Relaxed structures from a DFT study of the gas-phase oxidative addition Rh(CH2CHCH2)(CO)2 + SiH2Cl2 → Rh(CH2CHCH2)(SiH2Cl)Cl(CO)2

They can include metastable forms and fragments. Learned potentials proposed many of the starting structures.

A free molecule (5 C, 2 Cl, 7 H, 2 O, 1 Rh and 1 Si atoms, singlet), relaxed in ωB97X-D3(BJ):
18
pbc="F F F"
Rh -0.521 -0.087 -0.416
C 0.432 -1.714 0.678
H 0.165 -2.553 0.03
H 0.242 -1.826 1.748
C 1.418 -0.785 0.273
H 1.914 -0.175 1.036
C 1.52 -0.412 -1.089
H 1.348 -1.149 -1.877
H 2.156 0.441 -1.342
C -0.946 1.25 -1.752
O -1.187 1.989 -2.574
C -2.241 -0.302 0.462
O -3.243 -0.478 0.956
Cl -1.234 -1.765 -2.061
Si -0.049 1.637 1.061
H -1.085 2.7 1.064
H 1.266 2.274 0.788
Cl 0.044 0.956 3.017
